With DD-RSH-CAM, we obtain for interstitial Al in Zn4SeS3 (P-43m) (an ordered alloy) (remark: the guest may have taken a host atom's site) a distance between Al and its nearest neighbor S in the +2 charge state of 2.30 Å and a distance between Al and its nearest neighbor S in the +1 charge state of 2.35 Å.